Calculated properties

Formula & Case & Functional & Remark & Average relative displacement of anions and cations on polarization reversal [angstrom] & Path-averaged effective charge of an anion [e] \\
\hline
polar Pca2₁ HfO2 with cation-site fractions of 3.12% Si and 3.12% Ti & stress-free, single Hf30SiTiO64 special quasirandom structure, collective polarization reversal through the nonpolar tetragonal intermediate & r2SCAN+rVV10 & the tetragonal structure is distorted & 0.526 & -1.94 \\
polar orthorhombic (Pca21) ZrO2 with In on 6.25% of the cation sites and compensating vacancies on 1.56% of the O sites & (111) film, -2% biaxial strain, Zr30In2O63 SQS cell, homogeneous polarization switching via the tetragonal phase & r2SCAN+rVV10 & - & 0.558 & -1.98 \\
wurtzite Zn0.67Mg0.33O:Ce with 4.17% cation-site substitution and 4.17% of cation sites vacant for charge compensation & stress-free, single Zn28Mg16Ce2O48 special quasirandom structure, collective polarization reversal through the hexagonal-BN-like intermediate & r2SCAN+rVV10 & - & 1.031 & -2.01 \\
polar orthorhombic Hf0.5Zr0.5O2 with Sn substituting for 6.25% of the cations & (111) film, +2% biaxial strain, Hf15Zr15Sn2O64 SQS cell, homogeneous polarization switching with polar and spacer layers interchanged & r2SCAN+rVV10 & - & 0.495 & -1.92 \\
polar orthorhombic Hf0.5Zr0.5O2 with Ti substituting for 12.5% of the cations & 0% biaxially strained (111) film, disorder represented by a single Hf14Zr14Ti4O64 SQS, concerted polarization flip via Pbcm as the oxygens pass between cations from one side of their plane to the other & r2SCAN+rVV10 & - & 0.707 & -2.03 \\
o-HfO2 (Pca2₁, polar) with 3.12% of O sites vacant and uncompensated & (001)-oriented film under -2% in-plane biaxial strain, Hf32O62 cell, homogeneous polarization reversal in which the polar layers become spacers and the spacers become polar & r2SCAN+rVV10 & - & 0.601 & -2.08 \\
wurtzite GaN with Mg on 8.33% of the cation sites and Ge on 8.33% of the cation sites & stress-free, one quasi-random Ga40Mg4Ge4N48 cell, uniform polarization reversal through the layered hexagonal structure & r2SCAN+rVV10 & - & 1.272 & -2.98 \\
Pca21-phase HfO2 with lanthanum on 6.25% of its cation sites, 1.56% of its O sites vacant to compensate and a further 3.12% vacant without compensation & stress-free, single Hf30La2O61 special quasirandom structure, collective polarization reversal through the nonpolar tetragonal intermediate & r2SCAN+rVV10 & an electronic state is unsure; the tetragonal structure is distorted & 0.513 & -1.87 \\
lithium- and silicon-codoped wurtzite GaN, with 4.17% and 8.33% of cation sites occupied, respectively & stress-free, single Ga42Si4Li2N48 special quasirandom structure, collective polarization reversal through the hexagonal-BN-like intermediate & r2SCAN+rVV10 & - & 1.265 & -2.97 \\
polar Pca2₁ HfO2 with cation-site fractions of 3.12% Ca and 3.12% W & σ = 0, one Hf30CaWO64 SQS supercell, coherent polarization reversal with polar/spacer layer exchange & r2SCAN+rVV10 & - & 0.568 & -1.95 \\
polar orthorhombic (Pca21) HfO2 with Y on 3.12% of the cation sites and P on 3.12% of the cation sites & stress-free, one quasi-random Hf30YPO64 cell, uniform polarization reversal through the tetragonal structure & r2SCAN+rVV10 & - & 0.508 & -1.92 \\
wurtzite AlN with Sr on 25% of the cation sites and Zr on 25% of the cation sites & stress-free, one quasi-random Al24Sr12Zr12N48 cell, uniform polarization reversal through the layered hexagonal structure & r2SCAN+rVV10 & - & 1.061 & -3.06 \\
zinc- and zirconium-codoped wurtzite AlN, with 8.33% and 8.33% of cation sites occupied, respectively & +3% biaxially strained (0001) film, disorder represented by a single Al40Zn4Zr4N48 SQS, concerted polarization flip through the flat-layered hexagonal structure & r2SCAN+rVV10 & - & 1.011 & -3.05 \\
polar orthorhombic (Pca21) HfO2 with Y on 6.25% of the cation sites and compensating vacancies on 1.56% of the O sites & +3% biaxially strained (001) film, disorder represented by a single Hf30Y2O63 SQS, concerted polarization flip via Pbcm as the oxygens pass between cations from one side of their plane to the other & r2SCAN+rVV10 & - & 0.769 & -2.10 \\
polar o-phase of ZrO2 (Pca2₁) & (101)-oriented layer strained biaxially by +1%, whole-crystal polarization flip in which oxygen goes through the planes of metal atoms, by way of Pbcm & r2SCAN+rVV10 & - & 0.715 & -2.03 \\
wurtzite ZnO doped with 25% Ca on the cation sites & -2% biaxially strained (0001) film, disorder represented by a single Zn36Ca12O48 SQS, concerted polarization flip through the flat-layered hexagonal structure & r2SCAN+rVV10 & - & 1.286 & -1.98 \\
polar orthorhombic (Pca21) Hf0.5Zr0.5O2 with Y on 12.5% of the cation sites and compensating vacancies on 3.12% of the O sites & +2% biaxially strained (001) film, disorder represented by a single Hf14Zr14Y4O62 SQS, concerted polarization flip via Pbcm as the oxygens pass between cations from one side of their plane to the other & r2SCAN+rVV10 & - & 0.775 & -2.06 \\
polar orthorhombic (Pca21) ZrO2 with Be on 3.12% of the cation sites and compensating vacancies on 1.56% of the O sites & 0% biaxially strained (111) film, disorder represented by a single Zr31BeO63 SQS, concerted polarization flip via Pbcm as the oxygens pass between cations from one side of their plane to the other & r2SCAN+rVV10 & - & 0.746 & -2.02 \\
polar Pca2₁ ZrO2 with cation-site fractions of 6.25% La and 6.25% Nb & 0% biaxially strained (001) film, disorder represented by a single Zr28La2Nb2O64 SQS, concerted polarization flip via Pbcm as the oxygens pass between cations from one side of their plane to the other & r2SCAN+rVV10 & - & 0.725 & -2.01 \\
wurtzite GaN doped with 33.3% Lu on the cation sites & +1% biaxially strained (0001) film, disorder represented by a single Ga32Lu16N48 SQS, concerted polarization flip through the flat-layered hexagonal structure & r2SCAN+rVV10 & - & 1.120 & -3.06 \\
polar orthorhombic (Pca21) HfO2 with Sr on 6.25% of the cation sites and W on 6.25% of the cation sites & stress-free, one quasi-random Hf28Sr2W2O64 cell, uniform polarization reversal through the tetragonal structure & r2SCAN+rVV10 & - & 0.555 & -1.96 \\
polar orthorhombic ZrO2 with Ce substituting for 6.25% of the cations & (111) film, +1% biaxial strain, Zr30Ce2O64 SQS cell, homogeneous polarization switching via the tetragonal phase & r2SCAN+rVV10 & - & 0.536 & -1.96 \\
S-substituted polar orthorhombic ZrO2 (Pca2_1) with S on 1.56% of the anion sites & no applied stress, Zr32O63S supercell, polarization reversed uniformly by way of the tetragonal phase & r2SCAN+rVV10 & - & 0.609 & -1.96 \\
polar orthorhombic ZrO2 with Sn substituting for 6.25% of the cations & (111) film, 0% biaxial strain, Zr30Sn2O64 SQS cell, homogeneous polarization switching with polar and spacer layers interchanged & r2SCAN+rVV10 & - & 0.559 & -1.95 \\